Calculated properties

Al2In3As5 in R3m, ε_[0001] = +3%, uniaxial
functional: r²SCAN
remark: without LO-TO splitting
highest-frequency Γ mode without LO–TO splitting: 353 cm^-1